DFT results

1. A15 V3Sn: r2SCAN (remark: without LO-TO splitting) highest zone-center phonon frequency 262 cm⁻¹
2. Ni5Au3 (space group Cmmm): PBEsol (remark: without LO-TO splitting) highest zone-center phonon frequency 249 cm⁻¹
3. Ta6FeBi2 intermetallic (space group P-62m, #189): HSE06 (remark: without LO-TO splitting) highest zone-center phonon frequency 242 cm⁻¹
4. Au3Bi3Te5Se (space group Cm, #8): PBEsol (remark: without LO-TO splitting) highest zone-center phonon frequency 157 cm⁻¹
5. InSbSe2Te (space group P3m1, #156): rev-vdW-DF2 (remark: without LO-TO splitting) highest zone-center phonon frequency 187 cm⁻¹
6. Hf2Sn2S7Se (space group P3m1, #156): PET-OMAD-S+D3(BJ) (machine-learned potential) (remark: without LO-TO splitting) highest zone-center phonon frequency 353 cm⁻¹
7. Cr3Si (space group Fm-3m): optB86b-vdW (remark: without LO-TO splitting) highest zone-center phonon frequency 386 cm⁻¹
8. Pb2HfNbO6 (space group P4/mmm): SevenNet-0 (machine-learned potential) (remark: without LO-TO splitting) highest zone-center phonon frequency 606 cm⁻¹